Simulation summary

According to r2SCAN+rVV10, single Sb atom on freestanding monolayer 1H-MoSe2 with one Mo and three adjacent Se atoms removed from the upper face (where it lands from above) has a Bader charge of Sb of 0.24 e, a Hirshfeld moment of Sb of 0.04 μB, a net spin moment of 1 μB and a shortest Sb-Mo distance of 2.74 Å.
At the r2SCAN level, the point defect Sb_Zn in ZnO (charge +1, atom: Sb with 4 O at 2.04 to 2.13 Å, part of the defect) shows a Bader charge of Sb (ground state) of 1.95 e.
According to r2SCAN+rVV10, one Sb atom on free-standing monolayer 1H-WS2 with O in place of one S of the upper face (where it lands from above) has a Bader charge of Sb of 0.11 e, a Hirshfeld moment of Sb of 2.68 μB, a net spin moment of 3 μB and a shortest Sb-O distance of 3.08 Å.
At the r2SCAN level, an extra Sb atom in porous OSG (SiCOH) with CH3:Si = 2:3 (charge 0, mean over cells' lowest sites) (remark: the glass is a bond-switching model) shows a Bader charge of Sb of 0.46 e and a net spin moment of 1 μB.
According to r2SCAN+rVV10, single Sb atom on freestanding 1T-PtS2 monolayer with one S vacancy in the top S layer (where it lands from above) has a Bader charge of Sb of 0.75 e, a Hirshfeld moment of Sb of 0.17 μB, a net spin moment of 1 μB and a shortest Sb-Pt distance of 2.61 Å.
At the r2SCAN level, one excess Sb atom in hydrogenated a-SiN at 20 at.% H (charge 0, mean over cells) (remark: the glass is a bond-switching model) shows a Bader charge of Sb (at the start of migration) of 0.34 e, a net spin moment (at the start of migration) of 1 μB, a distance from Sb to its nearest atom (at the start of migration) of 1.92 Å and a strain energy of the glass (at the start of migration) of 3.81 eV.
According to r2SCAN, an extra Sb atom in fluorosilicate glass (SiOF) with 7% F (charge 0, mean over cells' lowest sites) (remark: the glass is a bond-switching model) has a Bader charge of Sb of 0.12 e and a net spin moment of 3 μB.
According to r2SCAN, Sb interstitial in a-Si3N4 (charge +1, mean over cells' lowest sites) (remark: a learned potential made the glass; the guest binds to a flaw of the glass in some cells) has a Bader charge of Sb of 0.92 e and a net spin moment of 0 μB.